Calculated properties

We ran PBE on Al$_4$P$_3$As (Cm, monoclinic) (+2.4% biaxial strain in the (001) plane) and found that its average volume per atom is 22.1 Å³ per atom.